Computed values

With r2SCAN+rVV10, we obtain for hydroxylated m-HfO2(-111) (2.3 nm⁻² terminal OH, 2.3 nm⁻² bridging OH) with 1.5 nm⁻² adsorbed HCl (1.31 nm² cell) an initial mean Bader charge of surface Hf later bonded to 1 added Cl of 2.72 e, a mean QTAIM (Bader) atomic charge of surface Hf in the modified surface, 1 added Cl attached of 2.71 e, an average initial length of the Hf–O back bonds left unbroken by the modification, for surface Hf atoms that bond to 1 added Cl of 2.144 angstrom and a d_bb(Hf–O), mean over intact back bonds, after modification, surface Hf bonded to 1 added Cl of 2.149 angstrom.

With scalar-relativistic Hartree-Fock, we obtain for the As–Nb pair (neutral atoms, isolated) (lowest electronic state found, classical scattering by the repulsive part of the potential, by centre-of-mass energy) (remark: not checked against measurements) a momentum transfer cross-section σ_mt at a collision energy of 100 eV of 4.60 Å², a momentum transfer cross-section σ_mt at a collision energy of 300 eV of 2.82 Å², a momentum transfer cross-section σ_mt at a collision energy of 1000 eV of 1.49 Å² and a momentum transfer cross-section σ_mt at a collision energy of 3000 eV of 0.798 Å².